First-principles data

| formula | symmetry | theory | remark | energy of mixing from MgTaN2 and MgNbN2 in the R-3m structure [meV/atom] |
|---|---|---|---|---|
| Mg3TaNb2N6 | C2/m | rev-vdW-DF2 | doubtful: it includes the strain energy of another functional's geometry | -5.715 |